DFT results

Crystal, Symmetry, System, Functional, Remark, Result
orthorhombic CaYCuTeSe2, Cmcm, "substitutional chromium on the copper site (Cr_Cu), in the growth that favours it most", r2SCAN+rVV10 with HSE06 band edges, further charges may be stable, formation energy with Fermi level at valence band top (charge +2) 1.12 eV; formation energy with Fermi level at valence band top (charge +1) 1.07 eV; formation energy with Fermi level at valence band top (charge 0) 1.40 eV
wurtzite-stannite Cu2ZnSnS4, -, "hydrogen in an interstitial position (H_i), in the growth that favours it most", r2SCAN with HSE06 band edges, -, formation energy with Fermi level at valence band top (charge +1) 0.96 eV; formation energy with Fermi level at valence band top (charge 0) 2.13 eV; formation energy with Fermi level at valence band top (charge -1) 2.93 eV